First-principles data

## MgAlCH (P4/mmm), +0.75% uniaxial strain along [110]
PBE+D3 results
computed band gap Eg: 0.0 eV

## Al4PAs2Sb (Pmm2), +2.4% uniaxial strain along [100], other dimensions held
LDA (VWN) results
computed band gap Eg: 0.8 eV